Simulation summary

an InNbS₂(112̄0) slab (No. 187) (6.6 Å film) was studied in HSE12s, where its work function Φ equals 4.35 eV.
A thin film exposing the (010) face of C₆Hf₅Sc (about 10 Å thick ({110} on the underlying cubic axes), with Zr for the outermost Hf) was studied in HSE06, where its work function Φ equals 3.47 eV.
a GaLaPt₂(112̄0) slab (No. 194) (10.9 Å film) was studied in PBEsol, where its work function Φ equals 3.73 eV.
Within LDA, As replacing Se (As_Se) in a sheet of HfSe₂ (1 in 32) (remark: doubtful) is found to have a work function Φ of 5.94 eV.
Within mTASK, a Pd₃Sn₄(101̄1) slab (No. 166) (11.0 Å film) is found to have a work function Φ of 4.13 eV.
an Ag₂LaMg(112̄0) slab (No. 194) (9.6 Å film) was studied in r2SCAN, where its work function Φ equals 3.30 eV.
an Al₂O₅V(001) slab (No. 63) (14.3 Å film) was studied in vdW-DF-cx, where its work function Φ equals 5.09 eV.
a La₆S₂SeTe₃(010) slab (No. 12) (12.9 Å film) was studied in r2SCAN, where its work function Φ equals 2.36 eV.
Within r2SCAN, a GaPd₂Y(100) slab (No. 62) (3.6 Å film) is found to have a work function Φ of 4.17 eV.
The (110) surface of Sc4ZrRh (C2/m) (6.3 Å film) was studied in PBEsol, where its work function Φ equals 3.05 eV.
Within WC, Br replacing Se (Br_Se) (next to 1 Nb and 2 Se) in a sheet of NbSe₅ (1 in 30) is found to have a work function Φ of 4.25 eV.
A thin film exposing the (010) face of Ag₅Cu (about 8 Å thick ({11-20} on the underlying hexagonal axes)) was studied in PBEsol, where its work function Φ equals 4.30 eV.
Within HSE06, a N₂ScTi₂(010) slab (No. 71) (8.2 Å film) is found to have a work function Φ of 2.93 eV.
Within HSE06, an Au₃Pd₂Sn₂(010) slab (No. 12) (5.2 Å film) is found to have a work function Φ of 4.65 eV.
Within PBEsol, a thin film exposing the (100) face of CoFeSi₂Sr (about 12 Å thick, with Ba for the outermost Sr) is found to have a work function Φ of 3.46 eV.
Within HSE06, a C₂GaGeSc₄(112̄0) slab (No. 187) (4.9 Å film) (remark: doubtful) is found to have a work function Φ of 3.22 eV.
an AgGaSc(112̄0) slab (No. 194) (8.9 Å film) was studied in r2SCAN, where its work function Φ equals 4.17 eV.
Within PBEsol, a GaRhY(010) slab (No. 62) (8.5 Å film) is found to have a work function Φ of 3.80 eV.
Within MVS, the (101) surface of AuAl (I4/mcm) (10.5 Å film) is found to have a work function Φ of 4.01 eV.
an Al₂CuNi₃(110) slab (No. 123) (8.2 Å film) was studied in PBEsol, where its work function Φ equals 4.81 eV.
an Al₄Fe₃(100) slab (No. 139) (5.9 Å film) was studied in HSE06 (remark: doubtful: the cells may be in different spin or electronic states, so their differences needn't come from the stated change), where its work function Φ equals 3.97 eV.
a Pd₂PtSn₃Y₃(101̄0) slab (No. 189) (6.4 Å film) was studied in PBEsol, where its work function Φ equals 3.35 eV.
A freestanding sheet of NbS₃Te₃W₂ (No. 8) (2 layers) was studied in r2SCAN+rVV10 (remark: doubtful), where its work function Φ equals 5.05 eV.
a GaYZr₂(010) slab (No. 63) (10.3 Å film) was studied in r2SCAN, where its work function Φ equals 2.97 eV.
an Au₄Sc₅Zr(101) slab (No. 123) (9.8 Å film) was studied in r2SCAN+D3(BJ), where its work function Φ equals 3.75 eV.
Within HSE06, a NbNi₄(001) slab (No. 74) (6.1 Å film) is found to have a work function Φ of 4.48 eV.
Within HSE06, a CaPt₂(101̄0) slab (No. 194) (13.9 Å film) is found to have a work function Φ of 3.21 eV.
a Ga₂Ru₂V₃(101̄1) slab (No. 166) (7.2 Å film) was studied in r2SCAN, where its work function Φ equals 4.56 eV.
Within PBEsol, P substituting for Se in a sheet of ZrSn2Se6 (1 in 24) is found to have a work function Φ of 5.97 eV.
Within r2SCAN, an AlPd₂Y₃(110) slab (No. 123) (9.8 Å film) is found to have a work function Φ of 3.31 eV.
Within MS1, a BiGaHf₂Pt₂(110) slab (No. 122) (8.9 Å film) is found to have a work function Φ of 4.06 eV.
The (110) surface of Zr2ZnIn (P4/mmm) (4.3 Å film) was studied in PBEsol, where its work function Φ equals 3.75 eV.